Calculated properties

When tetragonal InTcPu2 in P4/mmm is calculated with DFT-r2SCAN, the ε2 at 3 eV excluding the intraband (Drude) term is 15 and the ε2 at 5 eV excluding the intraband (Drude) term is 10.
When monoclinic Bi2Rh in C2/m is calculated with r²SCAN+rVV10, the ε2 at 3 eV excluding the intraband (Drude) term is 17 and the ε2 at 5 eV excluding the intraband (Drude) term is 8.2.